Calculated properties

We ran hybrid DFT (HSE06) on Ge on La's site in hexagonal La2O3 in P-3m1 (net spin 0 μB at charge +1 and 1 μB at charge 0) (remark: one charge is never the lowest (negative U); the host also self-traps holes; such values missed their lab check) and found that its full width at half maximum of the emission band at 0 K for hole capture at charge 0 is 0.61 eV. When Sn diffusion in bulk Ru is calculated with RPBE (remark: the same calculation in r2SCAN missed its lab check), the energy difference between substitutional Sn and the most stable state of Sn there is 0.00 eV and the energy of the Sn–vacancy pair on the Ru lattice sites above the Sn ground-state configuration there is 2.10 eV. We ran harmonic transition-state theory on r2SCAN+rVV10//rev-vdW-DF2 on the reaction Co(acac)3* → Co(CH3C(O)CHC(CH2)O)(acac)2* + H* on Co/Si-terminated CoSi(100) precovered with 2.6 CH3 per nm² (1.56 nm² cell, acac: acetylacetonate) (remark: the same calculation in rev-vdW-DF2 missed its lab check on clean surfaces' barriers; any barrier to entering the layer is left out; the slab's lower magnetic state isn't used; may be too fast, as any rise to the separated fragments isn't counted) and found that its log10(reaction probability per collision from the gas) at 300 °C, site blocking by the layer ignored is 0.0. We ran binary-encounter-Bethe (BEB) theory on G0W0 levels//ωB97X-D3(BJ) on gaseous Zn(dmp)2 (name: bis(3-dimethylaminopropyl)zinc) (remark: not checked against measurements) and found that its σ_ion (total, electron impact, 50 eV) is 34.7 Å², its σ_ion (total, electron impact, 70 eV) is 37.1 Å², its σ_ion (total, electron impact, 100 eV) is 36.5 Å², its σ_ion (total, electron impact, 200 eV) is 29.7 Å², its σ_ion (total, electron impact, 500 eV) is 18.0 Å² and its σ_ion (total, electron impact, 1000 eV) is 11.1 Å². When the P(Si) defect in tetragonal zirconium orthosilicate (ZrSiO4) in I41/amd, No. 141 (spin magnetic moments of 0 and 1 μB in charge states +1 and 0, respectively) is calculated with DFT (r2SCAN) (remark: one charge is never the lowest (negative U); from an extrapolated curve; such barriers missed their lab check, and real ones can be far lower), the classical barrier for electron capture at charge state +1 (configuration-coordinate diagram) is 0.02 eV and the nonradiative electron capture barrier in the Marcus approximation, charge state +1 before capture is 0.02 eV. When the reaction Si-C + HBr → Si-Br + H-C of one molecule with one Si-C bond in H-free amorphous silicon oxycarbide with 9 at.% C (Si42C10O64 model) (attack at Si bearing 2 O and 2 C, at one 1.88 Å bond selected for a low-energy TS, leaving C attached to 4 Si with its other bonds at 87°, 109° and 139° to this one) is calculated with r2SCAN+rVV10 (remark: this method missed its lab check on reaction energies; the glass is a bond-switching model), the energy of reaction from the separated gas molecule and glass, negative when energetically favored is 1.00 eV. When the reaction H2O(g) → O(surface) + H2(g) on initially bare GaAs(110), after adsorbing 2.2 O per nm² (1.35 nm² cell) is calculated with (RPA+rSE)@PBEsol//r2SCAN+rVV10 (remark: r2SCAN+rVV10 missed its lab check on metals; a rebuilt layer, which a real surface needn't reach), the mean energy of reaction for building up this coverage from zero is -0.37 eV. We ran harmonic transition-state theory on optB88-vdW//rev-vdW-DF2 on the splitting of surface-bound Mo(NH2)(PF3)4 into surface-bound Mo(NH)(PF3)4 and one hydrogen adatom on the (001) face of beta-Mo2N terminated by molybdenum and nitrogen (remark: the same calculation in rev-vdW-DF2 missed its lab check on barriers) and found that its 200 °C forward rate constant, log10(k/s⁻¹) is 2.4, its 300 °C forward rate constant, log10(k/s⁻¹) is 4.3 and its 400 °C forward rate constant, log10(k/s⁻¹) is 5.7. When Si3Ge (space group P-4m2) with substitutional P occupying 0.521% of the Si sublattice (1.9×10²⁰ atoms/cm³) (ordered alloy, neutral dopants in periodic images, 4 Si neighbours, cell of undoped host at r2SCAN, -42m, no SOC) is calculated with LAK on r2SCAN geometries (remark: the same calculation in HSE06 missed its lab check; another form is close in energy, and other methods may prefer it; the sampled k-points may miss some valleys), the optical effective mass of the undoped host with the same number of electrons added in a jellium background is 0.444 m_e and the bare plasma frequency ω_p of the dopant-free host with equally many electrons in jellium is 0.765 eV. We ran DFT (r2SCAN) on a Zn atom (neighbours O at 1.91, 2.23 and 2.26 Å; H at 1.73 Å; nearest metal Ga at 2.91 Å; 1.73 Å from the defect) at an O vacancy holding two H (charge 0; as two H on metals; the missing O was bonded to 1 In, 1 Ga and 1 Zn; nearest metals Zn at 2.1 Å, Ga at 2.2 Å, In at 2.6 Å, Ga at 2.8 Å and Zn at 3.1 Å) in amorphous indium gallium zinc oxide with an atomic ratio of In:Ga:Zn = 1:4:1 (remark: such values missed their lab check; a learned potential made the glass) and found that its C_Q(⁶⁷Zn) is -34.4 MHz and its asymmetry η_Q of the quadrupole coupling tensor is 0.88. When the Os(Ga) defect in gallium(III) nitride (GaN) (lowest-energy configuration for each charge state) is calculated with HSEsol (remark: not checked against measurements), the relaxation volume in charge state 0 is 3.6 Å^3, the strain derivative of the formation energy in charge state 0 under tensile biaxial strain in the (001) plane is -125 meV/%, the strain sensitivity of the defect formation energy under [100] uniaxial tensile stress, signed minimum over orientations (q = 0) is -60 meV/% and the rate of change of the formation energy with uniaxial-stress tensile strain along [100], q = 0, highest value over orientations is -5 meV/%. We ran r2SCAN with semicore states on an In atom (bonded to 6 O at 2.10 to 2.34 Å) in amorphous In-Zn oxide (In:Zn = 1:1) (defect-free, quenched sample 6) (remark: such values missed their lab check, which had only other elements; a learned potential made the glass) and found that its ¹¹⁵In quadrupolar coupling constant C_Q is -272 MHz. When a Ga atom (with a share of the trapped electrons; neighbours O at 1.84, 1.92 and 1.95 Å; nearest metal In at 2.67 Å; 3.8 Å from the defect) at interstitial H (charge -1; as a hydroxyl; nearest metals In at 2.5 Å, In at 2.5 Å, Zn at 2.9 Å, In at 2.9 Å and Zn at 3.0 Å) in amorphous indium gallium zinc oxide with an atomic ratio of In:Ga:Zn = 2:1:3 is calculated with HSE06 on r2SCAN geometries (remark: such values missed their lab check; a learned potential made the glass; metals trap two of the electrons, and in HSE06 such forms are almost never as stable as charge +1; includes a lasting rearrangement of the glass; the sign means little, as η is near 1), the ⁷¹Ga quadrupole coupling C_Q (eQV_zz/h) is -15.3 MHz and the asymmetry η_Q of the quadrupole coupling tensor is 0.96. We ran hybrid DFT (HSE06) on substitutional nitrogen (N_O) with additional fluorine near the a-SiO2/a-InGaZnO4 heterointerface (6.5 Å deep in a-InGaZnO4, measured from interface 1) (remark: one site in one model) and found that its total spin magnetization in charge state +2 is 0.00 μB. We ran DFT (r2SCAN) on the Au(Ga) defect in CuAu-type In0.5Ga0.5As (q = 0, mostly random alloy modeled by alternating In/Ga (001) layers) (remark: such values missed their lab check, which had only other elements; one k-point can split like atoms by about 0.3 eV) and found that its average initial-state In 3d core-level shift (CLS, binding-energy scale) from pristine bulk for 4 atoms in the shell 4.1 Å from the defect center, lower in value of the shell's 2 environments is -0.04 eV, its mean In 3d BE shift vs. defect-free bulk in the initial-state approximation (4 atoms 4.1 Å from the defect centre, higher-valued of 2 groups at this distance) is 0.02 eV and its Ga 2p binding-energy shift from the defect-free crystal in the initial-state approximation (average of 4 atoms 4.3 Å from the defect center) is -0.22 eV. We ran r2SCAN with half a core hole on an O atom (neighbours Zn at 1.93 Å (which has 4 O), Zn at 1.97 Å (4 O), Zn at 1.98 Å (4 O), Zn at 2.04 Å (4 O)) in indium zinc oxide (amorphous, 1 In per 5 Zn) (defect-free quenched configuration #3, spectral broadening 1 eV, measured ZnO peak used as the energy calibration standard) (remark: such values missed their lab check; a learned potential made the glass) and found that its onset energy of the oxygen K-edge NEXAFS spectrum at the 0.25 Mb level is 532.01 eV, its centroid energy of the O K-edge absorption spectrum between 528 and 548 eV is 538.80 eV and its energy of the sole O K-edge XANES peak is 537.8 eV. We ran hybrid DFT (HSE06) on P(Si)–N(i) in 4H-carborundum in P63mc, No. 186 (lowest-energy configuration for each charge state) (remark: not checked against measurements) and found that its Ω_rel for q = +1 with E_F at the valence-band maximum is 8.5 Å^3, its Ω_rel for q = +1 with E_F at the conduction-band minimum is 8.9 Å^3, its change in formation energy per unit tensile biaxial strain in the (001) plane for charge state +1 with the Fermi level at the valence band maximum is -295 meV/%, its dE_f/dε for uniaxial stress ∥ [100] (ε > 0 in tension, q = +1, E_F = E_VBM, min. over orientations) is -187 meV/% and its max. dE_f/dε over orientations (uniaxial stress ∥ [100], tensile ε > 0, q = +1, E_F = E_VBM) is -1 meV/%. When Se on P's site next to a vacancy of In in zinc-blende InP in F-43m (charge -2, atom: P with 3 In at 2.52 to 2.53 Å, 2.2 Å from the defect) is calculated with PBEsol ΔSCF on r2SCAN geometries (remark: such values missed their lab check, which had only other elements; one k-point can split like atoms by about 0.3 eV), the P 2p core-level binding energy shift from the defect-free crystal is -0.93 eV. We ran DD-PBE0 on HSE06 geometries on Ca on Hf's site next to interstitial H in monoclinic HfO2 in P21/c (charge 0, spin 1/2, about C1 symmetry, nucleus: Hf with 7 O at 2.04 to 2.24 Å, 3.45 Å from the atom with the most spin, mean of 2 alike) (remark: this charge is never the stable one) and found that its site spin magnetisation (Voronoi-cell integration) is -0.003 electrons. We ran DFT (r2SCAN) on gallium diffusing by the vacancy mechanism in cubic hafnium monocarbide (HfC) in Fm-3m, No. 225 (on the Hf sublattice, in a pair with one Hf vacancy) and found that its Bader atomic charge of gallium in the transition-state configuration is 1.10 e, its transition-state gallium magnetic moment is 0 μB, its saddle-point relaxation volume is 8.3 Å^3 and its nearest gallium-carbon distance at the transition state is 1.96 Å. When an O atom (bonded to 3 In; 3.10 Å from the defect) at an O vacancy holding one H (charge -1; as H on metal; the missing O was bonded to 2 In and 1 Ga; nearest metals In at 2.0 Å, In at 2.1 Å, Ga at 2.1 Å, Zn at 2.7 Å and Zn at 3.2 Å) in amorphous In-Ga-Zn oxide (In:Ga:Zn = 2:1:1) is calculated with DFT (r2SCAN) (remark: not checked against measurements; a learned potential made the glass; it may ionize in a larger cell; metals trap two of the electrons, and in HSE06 such forms are almost never as stable as charge +1; without the cell's charged background, about 0.2 eV higher per unit of positive charge; with the core hole its sign may differ), the initial-state contribution to the O 1s binding energy shift from the average over O atoms in the defect-free film is 0.23 eV and the change in the atom's initial-state O 1s binding energy on introducing the defect is -0.14 eV. When an O atom (neighbours Ga at 1.84 Å (which has 4 O), In at 2.19 Å (5 O), In at 2.44 Å (5 O), In at 2.44 Å (6 O); 2.33 Å from the defect) at an O vacancy (charge 0; the missing O was bonded to 2 In and 2 Ga; nearest metals Ga at 1.6 Å, In at 2.1 Å, Ga at 2.2 Å, In at 2.4 Å and Ga at 3.4 Å) in indium gallium oxide (amorphous, 2 In per 1 Ga) is calculated with HSE06 on r2SCAN geometries (remark: such values missed their lab check; a learned potential made the glass; the structure isn't a minimum in HSE06; the sign means little, as η is near 1), the NQCC C_Q for ¹⁷O is -2.82 MHz and the asymmetry η_Q of the quadrupole coupling tensor is 1. When Mo on In's site next to interstitial F in bixbyite In2O3 in Ia-3 (charge +1, spin 1/2, on the In site with 6 O at a mean 2.19 Å, about C1 symmetry, nucleus: In with 6 O at 2.11 to 2.27 Å, 3.39 Å from the atom with the most spin) is calculated with r2SCAN on HSE06 geometries (remark: the isotropic part lacks core polarization), the Fermi contact hyperfine parameter a of ¹¹⁵In is 137 MHz and the ¹¹⁵In anisotropic HF coupling A_aniso (A∥ = A_iso + 2A_aniso) is 3.43 MHz. We ran DFT (r2SCAN) on substitutional nitrogen (N_O) near the interface in an amorphous Al2O3-on-InGaZn4O7 stack, both layers amorphous (at a depth of 1.0 Å in amorphous InGaZn4O7 from interface 1, with 1 Al, 2 Ga and 1 Zn nearest neighbors) (remark: one site in one model; a metastable level in HSE06; the glass itself may hold the carrier; the same calculation in HSE06 missed its lab check) and found that its defect level (0/-1) above E_V of a-InGaZn4O7 is 0.55 eV. We ran rev-vdW-DF2 on the reaction 15 NiSi2(s) + Ni(EtCp)2(g) → 16 NiSi(s) + 14 SiC(s) + 9 H2(g) (remark: this method missed its lab check, putting depositions too far uphill) and found that its E_elec(products) − E_elec(reactants) is -9.61 eV, its free energy of reaction, ΔG_r, at 200 °C and a partial pressure of 1 bar for each gas is -14.82 eV, its free energy of reaction, ΔG_r, at 300 °C and a partial pressure of 1 bar for each gas is -15.48 eV and its free energy of reaction, ΔG_r, at 400 °C and a partial pressure of 1 bar for each gas is -16.17 eV. When an O atom (bonded to 2 Ga and 2 Zn; 3.63 Å from the defect) at interstitial H (charge -1; as H on metal; nearest metals Zn at 1.7 Å, Zn at 1.7 Å, Ga at 2.6 Å, Ga at 3.0 Å and Zn at 3.4 Å) in gallium zinc oxide (amorphous, 1 Ga per 1 Zn) is calculated with DFT (r2SCAN) (remark: such values missed their lab check; a learned potential made the glass; the structure isn't a minimum in HSE06; usually not the lowest form at this charge), the NQCC C_Q for ¹⁷O is -3.39 MHz and the asymmetry η_Q of the quadrupole coupling tensor is 0.39. When O diffusion along the coincidence interface of Cu(111) with Al-terminated α-Al2O3(0001) (matched at 13:4 surface cells, rotated by 13.9°, Al2O3 strained by -4.2% and -4.2%) is calculated with DFT (r2SCAN) (remark: this method missed its lab check; an idealized interface; the cell's two interfaces act on each other across the thin layer), the energy change on segregation from the lowest-energy site in bulk Cu (negative if energetically favourable) is -2.83 eV. When an Al atom (bonded to 2 C and Cl, and to N of the surface) of intact adsorbed AlMe2Cl on AlN(10-10) with one NH2 on each surface Al atom and one H on each surface N atom (adsorbate coverage of 1.08 per nm²) is calculated with r2SCAN on r2SCAN+rVV10 geometries, the ground-state q_Bader(Al) is 2.33 e, the Bader charge of Al with the core hole (hole charge included) is 2.43 e and the Bader electrons gained by the adsorbate upon core-hole creation (overestimates the charge transfer) is 0.22. When palladium diffusing by the vacancy mechanism in cubic cobalt disilicide (CoSi2) in Fm-3m, No. 225 (initial configuration Pd on Si site plus V(Si), ground-state pair has Pd shifted to the Co site) is calculated with RPBE on r2SCAN geometries (remark: not checked against measurements; a structure wasn't relaxed in its final electronic state; the host rearranges differently round the pair and the lone vacancy), the binding energy of the solute–vacancy pair (positive values mean binding) is 0.79 eV. We ran HISS on Al(Ga)–V(Zn) in monoclinic indium gallium zinc oxide (InGaZnO4) in P2/m, No. 10 (cation-ordered structure, total magnetic moment 1 μB for q = -1 and 0 μB for q = -2) (remark: one charge is never the lowest (negative U); such values missed their lab check) and found that its E(q = -1, R_eq of q = -2) − E(q = -1, R_eq of q = -1) is 1.22 eV, its HR factor, q = -1, starting at the q = -2 geometry is 45, its energy of the effective phonon mode at charge -1, 1D configuration coordinate for the -1/-2 transition is 23 meV, its E(q = -2, R_eq of q = -1) − E(q = -2, R_eq of q = -2) is 1.61 eV, its HR factor, q = -2, starting at the q = -1 geometry is 46 and its energy of the effective phonon mode at charge -2, 1D configuration coordinate for the -1/-2 transition is 32 meV. We ran DFT (r2SCAN) on tetragonal iridium dioxide (IrO2) in P42/mnm, No. 136 (rutile-type, [001] uniaxial tension, all other stress components relaxed) (remark: run without spin, though a magnetic state lies lower at the highest stress) and found that its elastic strain energy per atom under a tensile strain of 1% is 1.8 meV/atom, its elastic strain energy per atom under a tensile strain of 2.5% is 10.9 meV/atom, its elastic strain energy per atom under a tensile strain of 5% is 43.5 meV/atom, its elastic strain energy per atom under a tensile strain of 7.5% is 96.3 meV/atom, its elastic strain energy per atom under a tensile strain of 10% is 167.2 meV/atom and its elastic strain energy per atom under a tensile strain of 12.5% is 253.2 meV/atom. We ran optB88-vdW//rev-vdW-DF2 on the dissociation of adsorbed SiHCl3 into adsorbed SiCl3 and adsorbed H on the Si-terminated (011) surface of PtSi (b < a < c setting) precovered with 15.8 Si per nm² (in-plane cell area 1.58 nm²) (remark: the same calculation in rev-vdW-DF2 missed its lab check on clean surfaces' barriers; the saddle has no imaginary mode on a rigid slab; the search may have missed a lower arrangement of the layer; the clean surface was searched harder than the layer; it binds differently on the clean surface) and found that its TS energy shift, covered minus clean surface, gas-referenced is 0.29 eV.